As on the Se site in orthorhombic Nb2Pd3Se8 in Pbam (Wyckoff position 4g (0.03, 0.84, 0)) was studied in HSE06, where its acceptor ionization energy (0/-1) equals 0.29 eV and its E_CBM - E(0/-1) equals 0.72 eV.